Within HSE06-D3(BJ)//r²SCAN+rVV10 with a ωB97M-V cluster correction, the etch step (*Si)2(*SiBr)SiBr + Br2(g) → (*Si)2SiBr2 + *SiBr2 (Br2 breaking the Si-Si dimer bond) on Si(100)-(2×1), with one Br on each dimer atom (1.18 nm² cell) (remark: r2SCAN+rVV10 missed its lab check on barriers; a ligand bridges two atoms, which the equation doesn't show; a lower path may exist) is found to have a reverse reaction barrier of 1.02 eV.

Si(NCO)4 adsorbed on amorphous SiO2 with 4.1 OH per nm² (1.45 nm² cell, gas at 10 Pa) was studied in transition-state theory on optB88-vdW//r²SCAN+rVV10 (remark: not checked against measurements; one patch of a glass that a learned potential made; the reference surface relaxed to a lower form; the slab has a lower form), where its log10 of the equilibrium fractional coverage of the molecular (non-dissociated) precursor state at 250 °C, ignoring its reactions equals -4.0.